Calculated properties

Formula; Symmetry; System; Theory; Remark; Formation energy [eV]
GaAlN2; Cm; neutral Al vacancy (site 1 of 3), 36-atom cell, from the pure elements; GGA-PBE; -; 8.92
In3As2Sb; No. 6; neutral As vacancy defect (VAs) (site 4 of 4), 24-atom supercell, elemental reference states; GGA-PBE; -; 2.07
Mg6CdZnO8; No. 10; neutral Mg vacancy defect (VMg) (site 4 of 4), 32-atom supercell, elemental reference states; WC; doubtful: it includes the strain energy of another functional's geometry; 8.63
rock-salt magnesium monoxide; -; neutral O vacancy defect (VO), 32-atom supercell, O-rich conditions; PBE+D3(BJ); doubtful: it includes the strain energy of another functional's geometry; 6.91
fluorite-type lutetium dihydride; -; neutral C interstitial (C_i), 24-atom supercell, Lu-rich conditions; r2SCAN+rVV10; doubtful: it includes the strain energy of another functional's geometry; 1.34
Ge5Si2C5; No. 6; neutral C vacancy defect (VC) (site 5 of 5), 24-atom supercell, elemental reference states; SCAN; doubtful: it includes the strain energy of another functional's geometry; 0.81
C14 Laves phase Be2Cr; -; neutral Be on the Cr site (BeCr), 36-atom supercell, Be-rich conditions; PET-OMat-S (machine-learned potential); -; 0.64
Sn2Si3; No. 8; neutral Sn on the Si site (SnSi) (site 6 of 6), 30-atom supercell, Si-rich conditions; GGA-PBEsol; -; -0.66
NbS2 (niobium(IV) sulfide); -; neutral S on the Nb site (SNb) in a sheet, 36-atom supercell, S-rich conditions; SevenNet-l3i5 (machine-learned potential); -; 1.81
Ge3Si2C; No. 156; neutral C vacancy defect (VC), 24-atom supercell, elemental reference states; r²SCAN; -; -1.72
ScGaAl2O6; No. 8; neutral Al vacancy defect (VAl) (site 2 of 2), 30-atom supercell, elemental reference states; GGA-PBEsol; doubtful: the run may have ended in a false, metastable or unconverged electronic or spin state; 12.78
GeBi2Te4; No. 166; neutral Cu interstitial (Cu_i), 28-atom supercell, elemental reference states; r2SCAN+rVV10; -; 1.09
GaAlP2; R3m; neutral P vacancy (next to 3 Ga and 1 P), 28-atom cell, from the pure elements; GGA-PBEsol; -; 2.40
t-zirconium(IV) oxide; -; neutral O self-interstitial (O_i), 24-atom supercell, O-rich conditions; WC; doubtful: it includes the strain energy of another functional's geometry; 1.68
Al5P3Sb2; No. 160; neutral Sb vacancy defect (VSb) (site 1 of 2), 40-atom supercell, elemental reference states; GGA-PBE; doubtful; 2.65
CrSBr (chromium thiobromide); No. 59; neutral S vacancy defect (VS), 36-atom supercell, elemental reference states; r²SCAN; doubtful: it includes the strain energy of another functional's geometry; 2.91
Al2TeSe; No. 160; neutral Te vacancy defect (VTe), 28-atom supercell, elemental reference states; r2SCAN+D3(BJ); doubtful: it includes the strain energy of another functional's geometry; 2.22
Mg3ZnO4; No. 221; neutral Zn vacancy defect (VZn), 32-atom supercell, elemental reference states; SevenNet-0+D3(BJ) (machine-learned potential); -; 4.49
Ga2ScN3; No. 186; neutral F interstitial (F_i), 48-atom supercell, elemental reference states; DFT-LDA; doubtful: it includes the strain energy of another functional's geometry; -1.83
Pb3ZrTi2O9; No. 25; neutral Zr on the Pb site (ZrPb) (site 1 of 2), 30-atom supercell, elemental reference states; BLYP; doubtful: it includes the strain energy of another functional's geometry; -2.48
In3Al3PAs5; Pmm2; neutral As-on-In antisite (site 2 of 3), 24-atom cell, from the pure elements; GGA-PBE; -; 1.56
Ti2SO; No. 44; neutral S vacancy defect (VS), 32-atom supercell, elemental reference states; MACE-MPA-0+D3(BJ) (machine-learned potential); -; 1.96
Al2Cu; No. 164; neutral N interstitial (N_i), 27-atom supercell, Cu-rich conditions; r²SCAN; doubtful; 0.11
AlBNP; No. 160; neutral N vacancy defect (VN), 28-atom supercell, elemental reference states; DFT-LDA; doubtful: it includes the strain energy of another functional's geometry; 5.35
Pb2TeO5; No. 15; neutral Te on the Pb site (TePb), 32-atom supercell, elemental reference states; LAK; doubtful: it includes the strain energy of another functional's geometry; 2.95
Ag2HfWS6; R3; neutral Li interstitial, 30-atom cell, from the pure elements; DFT-LDA; doubtful: it includes the strain energy of another functional's geometry; -2.06
L21 LuAu2In; -; neutral Lu on the Au site (LuAu), 32-atom supercell, elemental reference states; GGA-PBE; -; 1.00
WMoS2Te2; No. 156; neutral W on the Mo site (WMo), 24-atom supercell, elemental reference states; PBE+D3(BJ); -; 0.39
Ga3SbAs2; No. 156; neutral Ga vacancy defect (VGa) (site 1 of 6), 48-atom supercell, elemental reference states; vdW-DF; doubtful: it includes the strain energy of another functional's geometry; 1.91
Sn5Si7; No. 1; neutral Si vacancy defect (VSi) (site 5 of 7), 24-atom supercell, Sn-rich conditions; revPBE; doubtful: it includes the strain energy of another functional's geometry; 1.49
CsFeS2; Imm2; neutral Fe vacancy, 32-atom cell, from the pure elements; r2SCAN+rVV10; doubtful: it includes the strain energy of another functional's geometry; 4.34
SiGeO4; No. 115; neutral O vacancy defect (VO) (next to 2 Ge), 24-atom supercell, elemental reference states; rev-vdW-DF2; -; 3.26